* BaAl2Po4 (I422): PET-MAD-S 1.6 (machine-learned potential) Hill-averaged shear modulus GH 13.50 GPa, Hill-averaged Young's modulus 33.52 GPa, elastic modulus C11 31.96 GPa, elastic modulus C12 14.81 GPa, elastic modulus C13 13.08 GPa, elastic modulus C33 52.06 GPa
* Co4Pd8Ni3Pt (R3m): EAM (force field) Hill-averaged shear modulus GH 58.35 GPa, Hill-averaged Young's modulus 158.0 GPa, elastic modulus C11 278.8 GPa, elastic modulus C12 142.0 GPa, elastic modulus C13 123.8 GPa, elastic modulus C33 288.1 GPa
* Y8C4Bi (C2/m, no. 12): PET-OMat-S (machine-learned potential) Hill-averaged shear modulus GH 32.30 GPa, Hill-averaged Young's modulus 84.37 GPa, VRH Poisson's ratio 0.306, polycrystalline P-wave velocity 4.553 km s⁻¹, transverse sound velocity vt of the polycrystalline aggregate 2.407 km s⁻¹, Debye temperature from elastic constants 285.1 K
* Ru2SbAsS2 (P2_1, no. 4): PET-OMAD-S (machine-learned potential) Hill-averaged shear modulus GH 93.50 GPa, Hill-averaged Young's modulus 230.4 GPa, ω_max(Γ) of the simulation cell 442.1 cm^-1, energy of mixing ΔE_mix (reference states: RuAsS and RuSbS, both in space group P21) 4.396 meV atom⁻¹, VRH Poisson's ratio 0.232, polycrystalline P-wave velocity 5.978 km s⁻¹
* TiNiGe half-Heusler: MACE-MPA-0 (machine-learned potential) Hill-averaged shear modulus GH 66.22 GPa, Hill-averaged Young's modulus 171.4 GPa, elastic modulus C11 211.5 GPa, elastic modulus C12 102.6 GPa, elastic modulus C44 75.49 GPa, VRH Poisson's ratio 0.294
* Au3TaS4 (P-43m): PET-OMat-S (machine-learned potential) Hill-averaged shear modulus GH 22.96 GPa, Hill-averaged Young's modulus 56.92 GPa, elastic modulus C11 70.30 GPa, elastic modulus C12 19.51 GPa, elastic modulus C44 21.46 GPa, ω_max(Γ) of the simulation cell 386.9 cm^-1
* FeRu3Zn12 (Amm2, no. 38): PET-OMat-S (machine-learned potential) Hill-averaged shear modulus GH 57.96 GPa, Hill-averaged Young's modulus 151.4 GPa, ω_max(Γ) of the simulation cell 252.1 cm^-1, energy of mixing ΔE_mix (reference states: RuZn3 and FeZn3, both in space group I4/mmm) -2.302 meV atom⁻¹, VRH Poisson's ratio 0.306, polycrystalline P-wave velocity 4.924 km s⁻¹
* Na6CrFeSi2C2O14 (Pm): PET-OMat-S+D3(BJ) (machine-learned potential) (remark: not the ground state) Hill-averaged shear modulus GH 31.85 GPa, Hill-averaged Young's modulus 83.95 GPa, ω_max(Γ) of the simulation cell 1552 cm^-1, energy of mixing ΔE_mix (reference states: Na3CrSiCO7 and Na3FeSiCO7, both in space group P21/m) 0.353 meV atom⁻¹, VRH Poisson's ratio 0.318, polycrystalline P-wave velocity 6.298 km s⁻¹